- TlC₁₉F₅ [No. 1], spin-paired calculation: r2SCAN+rVV10 mass per unit volume 3.21 g/cm³, cohesive energy 6.66 eV atom⁻¹
- ZnSe: r2SCAN+rVV10 mass per unit volume 5.34 g/cm³, formation energy ΔE_cp relative to the most competing phases -494 meV atom⁻¹, cohesive energy 3.02 eV atom⁻¹ [measured: density 5.26 g/cm³ (theoretical density), cohesive energy 2.58 eV per atom (bulk 3D crystal)]